Computed values

H2Si2O3 (HSQ) (C2) by the RPA on parting layers (on PBEsol's orbitals, with r2SCAN+D4's spacing and relaxation) -> exfoliation energy by the RPA 6.5 meV/Å²
α-NaOH (Cmcm) by the RPA on parting layers (on PBEsol's orbitals, with r2SCAN+rVV10's spacing and relaxation) -> exfoliation energy by the RPA 6.6 meV/Å²
Li2TeCl6 (P-31m) by the RPA on parting layers (on PBEsol's orbitals, with r2SCAN+rVV10's spacing and relaxation) -> exfoliation energy by the RPA 9.7 meV/Å²
t-barium tetrafluorostannate by the RPA on parting layers (on PBEsol's orbitals, with r2SCAN+rVV10's spacing and relaxation) -> exfoliation energy by the RPA 11.0 meV/Å²
AgCSO3F3 (silver trifluoromethanesulfonate) (R-3) by the RPA on parting layers (on PBEsol's orbitals, with r2SCAN+rVV10's spacing and relaxation) -> exfoliation energy by the RPA 4.3 meV/Å²
MgSnO2(OH)2 (Pm) by the RPA on parting layers (on PBEsol's orbitals, with r2SCAN+rVV10's spacing and relaxation) -> exfoliation energy by the RPA 77.9 meV/Å²
BiHgO2Cl (P21/m) by the RPA on parting layers (on PBEsol's orbitals, with r2SCAN+rVV10's spacing and relaxation) -> exfoliation energy by the RPA 35.7 meV/Å²
NaSnP (P6_3mc) by the RPA on parting layers (on PBEsol's orbitals, with r2SCAN+rVV10's spacing and relaxation) -> exfoliation energy by the RPA 64.9 meV/Å²